| formula | symmetry | system | method | result |
|---|---|---|---|---|
| MgHf4InC2 | P-6m2 | - | GGA-PBEsol | density of states N(E) averaged over approximately EF ± 0.2 eV 0.517 states/eV per atom |
| AuCoCuNi2 | P4mm | (001)-plane biaxial strain: -0.8% | GGA-PBEsol | lattice strain perpendicular to the (001) planes 1.330 % |